Computed values

| Crystal | Space group | Case | Method | Remark | Result |
|---|---|---|---|---|---|
| NF3 adsorbed on bare GaN(10-10) | - | coverage 1.01 per nm², intact | RPBE-D3//r2SCAN+rVV10 | not checked against measurements; at best metastable, as a reacted form is lower in r2SCAN+rVV10 | adsorption energy (negative if bound) -0.15 eV |
| Al3Nb | I4/mmm | D0₂₂ type, tensile loading along [001] superimposed on 4 GPa hydrostatic pressure held fixed, remaining stresses relaxed, stress and strain referred to the pressurized reference state | r²SCAN | - | transverse strain (along [100], at 1% tensile strain) -0.1 %; transverse strain (along [100], at 2.5% tensile strain) -0.3 %; transverse strain (along [100], at 5% tensile strain) -0.6 %; transverse strain (along [100], at 7.5% tensile strain) -0.8 %; transverse strain (along [100], at 10% tensile strain) -1.0 %; transverse strain (along [100], at 12.5% tensile strain) -1.2 % |
| CH3CCHC(CH2)O on the Al/Cu-terminated (101) facet of the θ phase of CuAl2 | - | - | r2SCAN+rVV10//rev-vdW-DF2 | the same calculation in rev-vdW-DF2 missed its lab check | formation energy (against CH4(g), H2O(g) and H2(g)) 5.05 eV |
| the reaction Ti(CH3)2Cp2* → Ti(CH3)2(Cp)* + (Cp)* on Si/Ti-terminated C54-TiSi2(131) (axes a < b < c) | - | - | r2SCAN+rVV10//rev-vdW-DF2 | this method puts whole depositions too far uphill | reaction energy (each species adsorbed separately) -2.21 eV |
| bixbyite In2O3 | Ia-3 | (Hf_In–F_i) defect complex, lowest-energy structure taken separately for each charge | DD-r2SCAN | not checked against measurements | lowest principal value of the elastic dipole (positive if it expands the crystal) (charge 0) 2.2 eV; middle principal value of the elastic dipole (positive if it expands the crystal) (charge 0) 6.6 eV; highest principal value of the elastic dipole (positive if it expands the crystal) (charge 0) 7.3 eV |
| gallium vacancy near the interface of HfO2 with the (110) surface of GaAs | - | 5.0 Å into the GaAs from interface 2, lower (110) GaAs surface against HfO2, 4 As nearest neighbours | HSE | one site in one model | net spin moment (charge state -2) 1 μB; shortest distance across the vacancy, As-As (charge state -2) 3.43 Å; largest Hirshfeld spin of one atom, on As (charge state -2) 0.51 μB |
| bare β-Ga2O3 (010) surface | - | C atom (bonded to O and 2 C, and to O of the surface) of intact adsorbed acetylacetone (enol), surface coverage 0.73 nm⁻² | PBEsol ΔSCF on r2SCAN+rVV10 geometries | its lab check passed, but had no case like this; the surface is metastable, as it has a lower form; at best metastable, as a reacted form is lower; a bond of the surface opens | core-level C 1s binding energy (from the vacuum level of the adsorbate-free surface, calibrated to one measured line) 293.20 eV |
| ZnGaInO4 | P2/m | point defect W_In, Ga and Zn ordered in rows, charge +2, spin 1/2, on the In site with 6 O at a mean 2.19 Å, about Ci symmetry | DD-PBE0 on HSE06 geometries | sensitive to the k-mesh | net spin on all the Ga atoms 0.01 electrons; net spin on all the In atoms 0.03 electrons; net spin on all the O atoms 0.20 electrons; net spin on all the W atoms 0.76 electrons; net spin on all the Zn atoms 0.00 electrons |
| single Co adatom on Ru(0001) with W in a quarter of its top layer | - | - | RPBE | the same calculation in r2SCAN+rVV10 missed its lab check on metal adatoms; the added element's arrangement is assumed | adsorption energy from the free atom (negative if bound) -3.684 eV |
| amorphous InGaZnO_x (In/Ga/Zn molar ratio 3/1/2) | - | O atom (bonded to 4 In; 3.60 Å from the defect) at interstitial H (charge -1; as H on metal; nearest metals In at 1.9 Å, In at 2.0 Å, Zn at 2.3 Å, Zn at 2.8 Å and In at 3.2 Å) | LAK on r2SCAN geometries | such values missed their lab check; a learned potential made the glass; usually not the lowest form at this charge | quadrupole coupling C_Q of ¹⁷O -1.96 MHz |
| OH-terminated α-cristobalite SiO2(101) with 4.9 single Si-OH groups per nm² | - | band of the O-H stretch of OH bonded to Y (one mode per cell) at the reacting site before the step Y-O-H* + HfCl4 → Y-O-HfCl3* + HCl (earlier: YCp3 binds at O-H and loses Cp as CpH, then H2O replaces the grafted group's Cp with OH, releasing CpH (twice)), 1.6 nm² surface cell | GGA-PBEsol | not checked against measurements; one OH had gained or lost an atom beforehand, which the equation doesn't show; rough, from few k-points | infrared intensity (per cell, summed over both in-plane directions) 7.8 km/mol |
| reaction TiCpCl3* → Ti(cyclo[CCHCHCHCH])Cl3* + H* on Al-terminated γ-TiAl(110) precovered with 7.3 Cl per nm² | - | supercell area of 1.37 nm² | rev-vdW-DF2 | the surface itself rearranges; counts from the reactant's rearranged layer; the top may be too high, as its layer is in a higher form than the reactant's; the search may have missed a lower arrangement of the layer; may include a further rebuilding of the surface; the layer is metastable | C-H distance in the transition state (breaking bond) 1.41 Å; magnitude of the transition state's imaginary frequency (rigid slab) 1110 cm-1; net Bader charge on the adsorbate in the transition state -1.49 e; zero-point correction to the forward barrier -0.20 eV |